DFT results

| crystal | symmetry | case | functional | distance from Pd to O (the nearest O) [Å] | stretching force constant between Pd and O (the nearest O) [eV/Å²] | distance from Pd to O (the 2nd to 4th nearest O) [Å] | stretching force constant between Pd and O (the 2nd to 4th nearest O) [eV/Å²] | distance from Pd to O (the 5th to 6th nearest O) [Å] | stretching force constant between Pd and O (the 5th to 6th nearest O) [eV/Å²] |
|---|---|---|---|---|---|---|---|---|---|
| β-Ga2O3 | C2/m, No. 12 | Pd dopant on a Ga site, octahedral Ga site, charge +1 | PBEsol | 1.98 | 11.9 | 1.99 | 11.1 | 2.02 | 9.1 |